Calculated properties

(11-20)-oriented Cd2Zn3S2Se3 surface in R3m, no. 160, slab thickness = 8.0 Å by hybrid DFT (HSE06) -> electron affinity 3.71 eV
(110)-oriented LiC2HO2 surface in P-1, no. 2, slab thickness = 8.9 Å by DFT (PBEsol) -> electron affinity 3.71 eV
ZnMoN2 in P63mc, (11-20) surface, 7.2 Å film by hybrid DFT (HSE06) -> electron affinity 3.58 eV
(11-20)-oriented ordered In0.5Ga0.5P surface in P3m1, no. 156, slab thickness = 8.0 Å by r2SCAN+D4 -> electron affinity 3.68 eV
SnZnSSe in R3m, no. 160, sheet, 2 monolayers by rSCAN (remark: doubtful) -> electron affinity 3.97 eV
(10-10)-oriented NaGeSb surface in P63mc, no. 186, slab thickness = 3.5 Å by DFT (r2SCAN) -> electron affinity 4.10 eV
InSb3Se4Te2, sheet by hybrid DFT (HSE06) (remark: doubtful) -> electron affinity 4.79 eV
(110)-oriented K2PdF4 surface in C2/m, no. 12, slab thickness = 10.0 Å by DFT (LDA) -> electron affinity 2.82 eV
RbGeSbBr6 in P312, (11-20) surface, 7.2 Å film by HLE16 -> electron affinity 4.88 eV
(110)-oriented Ag2SiAs2 surface in I-42d, no. 122, slab thickness = 12.0 Å by DFT (PBEsol) -> electron affinity 4.11 eV
(110)-oriented CdGeN2 surface in I-42d, no. 122, slab thickness = 3.5 Å by vdW-DF-C09 -> electron affinity 3.99 eV
(100)-oriented Ni2Ge3O8 surface in C2/m, no. 12, slab thickness = 9.4 Å by DFT (PBEsol) -> electron affinity 4.86 eV